Simulation summary

With B2GP-PLYP-D3(BJ)//ωB97X-D3(BJ), we obtain for the dissociative (e,2e) reaction of gas-phase WF3Cl leading to neutral WF3 and the Cl⁺ ion (remark: not checked against measurements; a ground state's spin is unsure) a thermochemical threshold energy at 0 K of 16.78 eV. Calculations on an isolated pair of neutral Sc and Ta atoms (lowest electronic state found, positive if the Ta end is positive) with scalar-relativistic r2SCAN yield a dipole moment (0.3 Å apart) of -2.17 D, a dipole moment (0.35 Å apart) of -0.26 D, a dipole moment (0.4 Å apart) of 0.02 D, a dipole moment (0.45 Å apart) of -0.30 D, a dipole moment (0.5 Å apart) of -0.46 D and a dipole moment (0.6 Å apart) of -0.30 D.